With BEEF-vdW on rescaled rev-vdW-DF2 geometries, we obtain for one fluorine atom incorporated on the scandium sublattice of Al$_3$Sc at 2.6 Å below the Al/Sc-terminated (111) face (off-site relaxation of F) (remark: the same calculation in rev-vdW-DF2 missed its lab check on pure metals) an energy to replace one scandium atom with fluorine, referred to gaseous HF less half a molecule of H$_2$ and to solid scandium of 1.97 eV and a ΔE$_{seg}$ (this site minus the equivalent site at 4.9 Å depth) of -0.51 eV.